Calculated properties

| compound | symmetry | case | functional | remark | result |
|---|---|---|---|---|---|
| HfO₂ + 6.25 at.% Y + 6.25 at.% Nb (cation basis), orthorhombic Pbca, antipolar | - | polar-phase (001) in-plane lattice, ε∥ = 0%, this phase in its lowest-energy epitaxial orientation, single quasirandom Hf₂₈Y₂Nb₂O₆₄ supercell | r2SCAN+rVV10 | - | effective coordination number of oxygen 3.4; mean bond length at O sites 2.130 Å |
| Si(100)-(2×1), with one H on each dimer atom | - | band of the antisymmetric Ru-C stretch of CH bonded to two C and Ru (mixed with the skeletal bend at CH bonded to two C and Ru; one mode per cell) at the reacting site after the step Si-H* + RuCp2 → Si-Ru(C5H5)* + CpH, 1.2 nm² cell | r2SCAN+rVV10 | not checked against measurements; the product may have lower forms | IIR per cell (E ⊥ surface) 1.3 km/mol |
| S diffusion along the Σ9 (114)[1-10] symmetric tilt grain boundary in fcc Ir | - | - | DFT (PBEsol) | the same calculation in r2SCAN missed its lab check | energy difference between substitutional S and the most stable state of S there 0.38 eV; relative stability of the S_Ir–V_Ir pair (energy above the most stable S state there) 0.52 eV; excess energy of interstitial or interstitialcy S over the most favorable S state there 0.00 eV |
| In₂O₃ (amorphous) | - | O atom (bonded to 4 In; 3.36 Å from the defect) (the lower in coupling of 2 such) at an O vacancy with one H 2.1 Å away (charge -1; as H on metal; the missing O was bonded to 3 In; the metals nearest to the vacant site are In at 1.6 Å, In at 1.8 Å, In at 2.1 Å, In at 3.6 Å and In at 3.8 Å) | DFT (r2SCAN) | such values missed their lab check; a learned potential made the glass; it may ionize in a larger cell; metals trap two of the electrons, and in HSE06 such forms are almost never as stable as charge +1 | C_Q(¹⁷O) -1.96 MHz; quadrupolar asymmetry 0.44 |
| reaction TiCpCl3* → TiCl3* + (Cp)* on Si/Ti-terminated Ti5Si3(0001) | - | - | harmonic transition-state theory on RPBE//rev-vdW-DF2 | the program warned about an electronic state; it probably has a faster way to split; the saddle is mainly another motion than the bond's breaking | log10 of the forward rate constant in s⁻¹ at 200 °C -1.7; log10 of the forward rate constant in s⁻¹ at 300 °C 1.0; log10 of the forward rate constant in s⁻¹ at 400 °C 2.9; log₁₀(k_−1/s⁻¹), reverse step, per site with θ = 1 for each reacting adsorbate, T = 300 °C -11.2; log10 of the reactive sticking probability at 300 °C -8.9 |
| bare tetragonal SrTiO3(001), TiO2-ended | - | ordered monolayer of the amine C10H6F17N (R-NH2 → RNH2*, R = 1H,1H,2H,2H-perfluorodecyl), areal density 2.2 nm⁻², 2-molecule supercell | r2SCAN+rVV10 on rev-vdW-DF2 geometries | this kind of calculation missed its lab check; such changes were mostly too negative | Φ_coated − Φ_uncoated (step in E_vac at zero band bending) -0.95 eV |
| clean MgO(100) | - | ligand transfer O* + COCl2 → O-COCl* + Cl*, which hands Cl to a top Mg atom (originally bonded to 5 O), A = 1.41 nm² per surface cell | ωB97M-V//r2SCAN+rVV10 | not checked against measurements | ΔE_ads before reaction (negative if bound) -0.51 eV; reaction energy with the separated reactants as the zero of energy -1.57 eV |
| otherwise unpassivated AlN(101̄0) surface | - | reaction NH3(g) + H* → NH2* + H2(g) (exchange with a surface group; the molecule's H atom bonds to the surface group's H atom, and the rest of the molecule stays on the surface) at a surface Al atom, lateral cell area of 1.23 nm² | HSE06-D3(BJ)//r2SCAN+rVV10 | not checked against measurements; a higher saddle may lie on the way; the barrier may be largely the molecule's release from another site; the saddle covers only a later part of the step; the saddle covers only part of the step; the saddle may be that of another motion | reverse barrier from the adsorbed products 0.05 eV |
| an extra Ir atom in hydrogenated amorphous silicon carbonitride (SiCN:H) with 21% H | - | charge +2, Fermi level at mid-gap, mean over cells' lowest sites | DFT (r2SCAN) | not checked against measurements; the glass is a bond-switching model; the guest binds to a flaw of the glass in some cells; the glass settled further in some cells; an electronic state is unsure | heat of solution relative to bulk Ir 1.73 eV; insertion energy relative to an isolated Ir atom -5.37 eV |
| amorphous ternary oxide containing gallium and zinc in a mole ratio of 1 to 1 | - | O atom (bonded to 2 Ga and 2 Zn; 3.14 Å from the defect) at interstitial H (charge -1; as H on metal; nearest metals Zn at 1.7 Å, Zn at 1.7 Å, Ga at 2.6 Å, Ga at 3.0 Å and Zn at 3.4 Å) | DFT (r2SCAN) | not checked against measurements; a learned potential made the glass; the structure isn't a minimum in HSE06; usually not the lowest form at this charge; without the cell's charged background, about 0.2 eV higher per unit of positive charge; with the core hole its sign may differ | ΔEB(O 1s, initial state) with respect to the pristine-film O average 0.45 eV; O 1s BE shift (initial state only, same atom, defective minus pristine) 0.10 eV |
| diffusion of the pair of substitutional P and a vacancy on Al sites along the Σ5 (310)[001] symmetric tilt grain boundary in θ-CuAl2 | - | - | RPBE | not checked against measurements | Em along [001] 1.38 eV; Em along [13̄0] 1.96 eV; lowest-direction migration energy relative to bulk 0.57 eV; migration barrier in the easiest direction minus the bulk's, plus the segregation energy -0.69 eV |
| clean β-Si₃N₄(101̄0) slab | - | O atom (bonded to H and C, and to Si of the surface) of intact adsorbed EtOH, surface coverage 0.76 nm⁻² | r2SCAN ΔSCF on r2SCAN+rVV10 geometries | its lab check passed, but had no case like this; a bond of the surface opens | O 1s binding energy (referenced to the vacuum level of the adsorbate-free surface, calibrated to one measured line) 541.76 eV |
| monoclinic zirconium(IV) oxide | P2₁/c | substitutional Zn on the Zr site (Zn_Zr), N↑ − N↓ equivalent to 2 μB at q = +2 and 1 μB at q = +1 | DFT (r2SCAN) | the same atoms are lower as another defect; one charge is never the lowest (negative U); from an extrapolated curve; such values missed their lab check | Franck–Condon shift dFC in charge state +2, from the geometry of charge state +1 0.69 eV; Huang-Rhys parameter for charge state +2, from the relaxed geometry of charge state +1 19 |
| monoclinic hafnium(IV) oxide | - | W–vacancy defect pair (W_Hf–V_O), charge 0, spin 1, on the O site with 4 Hf at a mean 2.20 Å, about C1 symmetry, nucleus: Hf with 6 O at 2.02 to 2.24 Å, 3.36 Å from the atom with the most spin | r2SCAN on HSE06 geometries | - | spin density integrated over the atom's Voronoi cell -0.008 electrons |
| beta-gallium sesquioxide | - | N–vacancy defect pair (N_O–V_Ga), with the Ga site 4-coordinated by O (⟨d⟩ = 1.84 Å) and the O site 3-coordinated by Ga (⟨d⟩ = 1.87 Å), net spin moment 2 μ_B at q = 0, 1 μ_B at q = -1 | DD-r2SCAN | one charge is never the lowest (negative U); the host also self-traps holes; such barriers missed their lab check, and real ones can be far lower | Eb (Marcus), hole capture, q = -1 0.58 eV |
| TiAlN2 | I41/amd | Ta on Al's site, an ordered alloy | DFT (r2SCAN) | not checked against measurements | Ta impurity formation energy, referenced to bulk Ta and bulk Al 0.00 eV |
| ordered ZnSe₀.₂₅S₀.₇₅ | P4̄3m | substitutional O on the S site (O_S), ordered alloy, under the most favorable growth conditions for the defect, Δμ_O = -1.85 eV and Δμ_S = -0.54 eV relative to the elemental phases | r2SCAN with HSE06 band edges | not checked against measurements | defect formation energy at the valence band maximum (q = 0) 0.81 eV; defect formation energy at the valence band maximum (q = -1) 4.27 eV; defect formation energy at the valence band maximum (q = -2) 7.38 eV; midgap formation energy 0.81 eV |
| pristine Mo(110) | - | band of the rock of CH3 bonded to C (mixed with the twist of CH2 bonded to C and Zn; the 5th highest in wavenumber of 5 such; one mode per cell) at the reacting site after the step ZnEt2 → ZnEt* + Et*, A_cell = 1.1 nm² | r2SCAN+rVV10 | the product may have lower forms | contribution of the assigned motion to the band 53 % |
| Al/Mo co-substituted Pca2₁ HfO₂ (Al on 12.5% of cation sites, Mo on 6.25% of cation sites) | - | mechanically free, single SQS configuration Hf₂₆Al₄Mo₂O₆₄, uniform polarization flip, spacer layers turn polar and polar layers turn into spacers | DFT (LDA) | not checked against measurements | end-point energy difference of the switching path (final minus initial) at fixed dopant arrangement -15.5 meV per formula unit; Ps along c (ΔP/2) 44.3 μC cm⁻² |
| α-quartz SiO2 | P3221 | C on O's site next to C on Si's site, in its lowest form at each charge | hybrid DFT (HSE06) | the supercell may bias an open shell's anisotropy; not checked against measurements | ΔE_form at ε_vol = -1.5% (hydrostatic), q = +1, EF at VBM -88 meV; ΔE_form at ε_vol = +1.5% (hydrostatic), q = +1, EF at VBM 107 meV; E_form(ε_biax = -2%) − E_form(ε_biax = 0), (001) plane, q = +1, EF = EV -384 meV; E_form(ε_biax = +2%) − E_form(ε_biax = 0), (001) plane, q = +1, EF = EV 504 meV; change in defect formation energy at -1% strain under uniaxial stress along [100] for charge state +1, most favorable orientation, Fermi level at the VBM -163 meV; change in defect formation energy at +1% strain under uniaxial stress along [100] for charge state +1, most favorable orientation, Fermi level at the VBM 80 meV |
| surface-hydroxylated (0001) α-Al₂O₃ (areal density of bridging OH = 15.3 nm⁻²) | - | C atom (in C4H10O2Sb; bonded to 3 H and C; one of 2 alike) of the adsorbed product of the step O-H* + Sb(OEt)3 → O-Sb(OEt)2* + EtOH, surface coverage 0.73 nm⁻² | HSE06 ΔSCF on r2SCAN+rVV10 geometries | its lab check passed, but had no case like this; the product may have lower forms; less sure, as electrons probably drifted into a level that the hole pulls down | C 1s binding energy (referenced to the vacuum level of the adsorbate-free surface, calibrated to one measured line) 289.27 eV |
| Al₀.₂₅Ga₀.₇₅N coherently grown on (0001)-oriented GaN | - | N atom (bonded to 4 Ga at 1.86 to 2.01 Å; 3.2 Å from the defect's centre; 4.2 Å into the GaN from the interface at the Ga face (0001) of GaN) at an N vacancy (charge +3; 4.2 Å into the GaN from the interface at the Ga face (0001) of GaN) in a stack | PBEsol ΔSCF on HSE06 geometries | atoms' shifts narrowly missed their lab check; one small model of the interface; the alloy is an ordered stand-in | N 1s core-level shift relative to the mean binding energy inside defect-free GaN 1.15 eV; initial-state N 1s CLS vs. the mean line of the defect-free GaN interior 1.28 eV; N 1s core-level shift due to final-state screening, measured from the interior average of the GaN with the defect absent -0.13 eV |
| H₂ adsorbed on (110)-oriented, Al/Co-terminated CoAl after prior adsorption of 7.7 Cl atoms per nm² | - | lateral cell area: 0.91 nm² | optB88-vdW//rev-vdW-DF2 | the same calculation in rev-vdW-DF2 missed its lab check on clean surfaces; it may split as it lands | energy of adsorption (negative = exothermic) -0.09 eV |
| zircon-type hafnium(IV) silicate | - | Zr diffusing interstitially, path: the lowest for long-range travel along one line, charge +2 | DFT (PBEsol) | not checked against measurements | activation energy for migration 0.30 eV; ΔVm (> 0 if the migration barrier rises under compression) 0.8 Å³; rate of change of the diffusion barrier with equibiaxial tensile strain in the (001) plane 21 meV/%; smallest signed change in migration barrier per unit tensile strain over all orientations, uniaxial stress along [100] -63 meV/%; largest (most positive) strain coefficient of the migration energy among orientations, under uniaxial tension along [100] 82 meV/% |